1. Mg5ZnO6 [Cm], neutral Va_O (site 5 of 6), 36-atom cell: DFT-PBEsol mean outward shift of the defect site's first shell of neighbours 0.024 Å, largest shift of a host atom 0.066 Å
2. germanium [P-3m1], neutral Va_Ge, under +1.5% of biaxial strain in the (0001) plane, 36-atom cell: DFT-PBEsol mean outward shift of the defect site's first shell of neighbours -0.254 Å, largest shift of a host atom 0.453 Å
3. TiNbB4 [P-3m1], neutral Nb_Ti, 54-atom cell: DFT-r2SCAN mean outward shift of the defect site's first shell of neighbours 0.024 Å, largest shift of a host atom 0.025 Å
4. Al4PAs3 [Pmm2], neutral Va_Al (next to 4 As), under -2.4% of biaxial strain in the (001) plane, 32-atom cell: DFT-PBEsol mean outward shift of the defect site's first shell of neighbours -0.312 Å, largest shift of a host atom 0.382 Å
5. Si2P2S [Cmc21], neutral P vacancy, 30-atom cell: DFT-PBEsol mean outward shift of the defect site's first shell of neighbours -0.242 Å, largest shift of a host atom 0.708 Å
6. Pb2TeS [P4/mmm], neutral Te_Pb (next to 2 S and 4 Te), 32-atom cell: DFT-PBEsol mean outward shift of the defect site's first shell of neighbours 0.020 Å, largest shift of a host atom 0.205 Å
7. Hf2ZrGeO8 [P2/m], neutral Ge_Hf, 24-atom cell: DFT-r2SCAN mean outward shift of the defect site's first shell of neighbours -0.119 Å, largest shift of a host atom 0.135 Å
8. InGaAl2O6 [Cm], neutral O vacancy (next to 3 Al and 1 Ga), 30-atom cell: DFT (LDA) mean outward shift of the defect site's first shell of neighbours -0.069 Å, largest shift of a host atom 0.853 Å
9. GaAlP2 [R3m], neutral Ga-on-Al antisite, 28-atom cell: DFT-PBEsol mean outward shift of the defect site's first shell of neighbours -0.006 Å, largest shift of a host atom 0.006 Å
10. W2Se3Te [P3m1], neutral Va_W (next to 6 Se), 24-atom cell: PBE+D3(BJ) mean outward shift of the defect site's first shell of neighbours -0.024 Å, largest shift of a host atom 0.045 Å
11. In2GaSb3 [P3m1], neutral Sb-on-In antisite (site 1 of 2), 24-atom cell: DFT-PBEsol mean outward shift of the defect site's first shell of neighbours 0.125 Å, largest shift of a host atom 0.188 Å
12. Cu3TeS3Cl [R3m], neutral Va_Cu, 32-atom cell: DFT-r2SCAN mean outward shift of the defect site's first shell of neighbours 0.015 Å, largest shift of a host atom 0.122 Å
13. Ru3Ga4 [P-1], neutral Va_Ru (10-fold site), 35-atom cell: DFT-PBEsol mean outward shift of the defect site's first shell of neighbours -0.121 Å, largest shift of a host atom 0.782 Å
14. GeSi3 [P2/m], neutral Va_Si (next to 2 Ge and 2 Si), 32-atom cell: DFT-PBEsol mean outward shift of the defect site's first shell of neighbours -0.408 Å, largest shift of a host atom 0.789 Å
15. Cd2SnSe3 [P-3m1], neutral Se_Sn, 24-atom cell: DFT-PBE mean outward shift of the defect site's first shell of neighbours -0.033 Å, largest shift of a host atom 0.416 Å
16. Al2NP [R-3m], neutral Va_Al, 28-atom cell: DFT-r2SCAN mean outward shift of the defect site's first shell of neighbours -0.011 Å, largest shift of a host atom 0.617 Å